Calculated properties

crystal, system, theory, remark, E_seg relative to a substitutional site in bulk Cu (negative if bound) [eV]
Co solute at a Σ17 [001](410) symmetric tilt GB in fcc Cu, "Cu substitutional site, 1.9 Å off the boundary plane, 1 solute/0.79 nm²", DFT (r2SCAN), this method missed its lab check, 0.01